First-principles data

formula  space group  system  functional  remark  result
LuCo2Ge2  I4/mmm  -1.5% uniaxial strain along [001]  HISS  -  calculated energy gap 0.00 eV
SrSnC  P4/nmm, no. 129  -  PET-OMAD-S (machine-learned potential)  -  c44 31.20 GPa; Poisson's ratio (Voigt–Reuss–Hill average) 0.220; longitudinal sound velocity vl (polycrystalline) 4.130 km s⁻¹; transverse sound velocity vt of the polycrystalline aggregate 2.474 km s⁻¹; Debye temperature from elastic constants 288.3 K
KRhSe2  R3m, no. 160  -  HSE12  -  CBM effective mass 0.33 m₀
Ti3Zn2Cd  Cmmm, no. 65  -  LDA  -  D(E) averaged from about 0.4 eV below to about 0.4 eV above EF 1.102 states/eV per atom; max. atomic spin moment ms 0.000 μ_B
Pb2TiNbO6  P4/mmm  -  HISS  -  lowest ω_opt(Γ) (< 0 if imaginary) -51.19 cm-1
ordered Mg0.5Zn0.5Te  I-42d, no. 122  -  HSE06  -  calculated energy gap 2.73 eV
Hf2GeN  P63/mmc  -  HSE06  without LO-TO splitting  highest phonon wavenumber at q = 0 (without LO–TO splitting) 543 cm-1
Cd2BeSeTe2  P3m1, no. 156  -  GGA-PBEsol  -  mean atomic volume 27.9 Å³ per atom